Simulation summary

We ran r²SCAN on NiSO4 (Cmcm) and found that its total magnetic moment per atom is 0.00 μB per atom. When MgCO3 (Pnma) is calculated with r²SCAN, the volumetric mass density is 2.92 g cm⁻³, the decomposition energy (negative if stable) is 41 meV atom⁻¹ and the E_coh is 5.74 eV/atom. In experiments on MgCO3 (R-3c), the cohesive energy is 2725 kJ/mol, or 5.649 eV per atom (standard enthalpy of atomization). In experiments on MgCO3 (magnesite, R-3c), the density is 3.04 g/cm³. When FeVOF6 (Cmc21) is calculated with r2SCAN+rVV10, the maximum on-site magnetic moment is 3.93 μ_B, the magnetization is 0.00 T and the min(E_non-FM) − EFM is -151 meV per magnetic atom. We ran r²SCAN on Rb3AlF6 (Fm-3m) and found that its r2SCAN-calculated ε_inf is 2.00. We ran r2SCAN+D4 on C2N2S2ClF3 (P-1) and found that its total magnetic moment per atom is 0.00 μB per atom. When TiBeB (Pnma) is calculated with GGA-PBE, the shear modulus is 140.4 GPa and the E is 334 GPa. We ran r2SCAN+rVV10 on ZnBr2 (P3_121) and found that its formation energy from the elements is -0.98 eV/atom. When ZnBr2 (I41/acd) is measured, the formation enthalpy is -76 kcal/mol. When RbKTbNbO5 (P4/nmm) is calculated with r²SCAN, the formation energy from the elements is -2.87 eV/atom. We ran r²SCAN on InCr5S8 (Cm) and found that its total magnetic moment per atom is 0.00 μB per atom. We ran GGA-PBE on ThAsTe (I4/mmm) and found that its total magnetic moment per atom is 0.00 μB per atom. When ZnBe5N4 (P3m1) is calculated with r²SCAN, the volume is 7.5 Å³ per atom. We ran r2SCAN+rVV10 on TlNb2O4N (P2_1/m) and found that its bulk modulus B0 is 71 GPa. When Mg3CdS4 (R-3m) is calculated with HSEsol, the total magnetic moment per atom is 0.00 μB per atom. We ran r²SCAN on SrYMn2O6 (P2_1/m) and found that its formation energy from the elements is -2.82 eV/atom. When GeSiO4 (R3) (compare: mixture) is calculated with GGA-PBE, the PBE band gap is 4.27 eV. When Rb2Os2Mo6O27 (P-1) is calculated with r2SCAN+U, the total magnetic moment per atom is 0.00 μB per atom.